Calculated properties

- 1T-titanium(IV) selenide (P3̄m1, No. 164): rev-vdW-DF2 bulk modulus B0 40 GPa
- cubic CdNi₆La₁₂ (Im3̄, No. 204): PBE max. atomic spin moment ms 0.000 μ_B
- rock-salt LaSe (Fm-3m): PW91 (remark: without LO-TO splitting) highest Γ-point phonon frequency 176 cm-1
- trigonal Zr₂VCN₂ (P3m1, No. 156): PBE computed E_gap 0.00 eV